First-principles data

| crystal | symmetry | case | method | refractive index at 589 nm including excitonic effects | expt. |
|---|---|---|---|---|---|
| Ba2SrCaO4 | No. 10 | applied [100]–[010] shear of +1.8% | HSE06+BSE | 2.096 | - |
| BaPbHf2O6 | No. 44 | - | HSE06+BSE | 2.393 | - |
| CaHfO3 | No. 74 | - | HSE06+BSE | 2.115 | - |
| YAuSe2 | No. 166 | - | G0W0+BSE | 2.620 | - |
| Be4Si3CN8 | No. 5 | uniaxial [001] strain of -3.6% | HSE06+BSE | 2.176 | - |
| CsRbMg2Cl6 | No. 225 | - | HSE06+BSE | 1.848 | - |
| Mg3ZnO4 | P4/nmm | - | HSE06+BSE | 1.910 | - |
| SrCa3O4 | Pm-3m | +3% biaxial strain in the (001) plane, other dimensions held | HSE06+BSE | 2.020 | - |
| MgBe2ZnS4 | No. 111 | under biaxial strain of +1% in the (001) plane | G0W0+BSE | 2.329 | - |
| ZrGeO4 | I41/amd | - | HSE06+BSE | 2.102 | - |
| HfSnO4 | No. 65 | biaxially strained by -4.5% in the (001) plane, cell otherwise fixed | HSE06+BSE | 2.036 | - |
| orthorhombic LaGaO3 | - | - | HSE06+BSE | 2.165 | - |
| ilmenite-type MgGeO3 | R-3 | -3% uniaxial strain along [0001], other dimensions held | HSE06+BSE | 1.901 | unstrained MgGeO3 (phase not stated): refractive index = 1.741 (at 589 nm, least principal value) |
| MgZn2O3 | No. 119 | - | HSE06+BSE | 2.071 | - |
| Mg2SiO4 | No. 227 | under biaxial strain of -3.6% in the (001) plane | HSE06+BSE | 1.754 | unstrained Mg2SiO4 (olivine): refractive index = 1.651 (at 589 nm, mean index) |
| ordered Sr0.75Ca0.25S | No. 221 | - | HSE06+BSE | 2.365 | - |
| BP | R-3m | - | G0W0+BSE | 3.203 | BP (F-43m): refractive index = 3.25 (at 589 nm) |
| Ca2GeO4 | Pbam | on the lattice of Ca2SnO4 | HSE06+BSE | 2.023 | - |
| wurtzite BeO | - | applied [0001]–[1-100] shear of +3.6% | HSE06+BSE | 1.809 | unstrained BeO (bromellite (wurtzite type), P63mc): refractive index = 1.719 (at 589 nm) |
| tetragonal HfO2 | - | under biaxial strain of -3.6% in the (001) plane | HSE06+BSE | 2.247 | unstrained HfO2 (phase not stated): refractive index = 1.95 (infrared) |
| Zn2Sc3InO8 | R-3m | on the lattice of Zn2Al3InO8 | HSE06+BSE | 2.038 | - |
| ZnHfO3 | No. 161 | - | HSE06+BSE | 2.116 | - |
| Na3TeF | Pm-3m | at 4 GPa | G0W0+BSE | 2.146 | - |
| ordered K0.75Na0.25Cl | No. 65 | - | G0W0+BSE | 1.591 | - |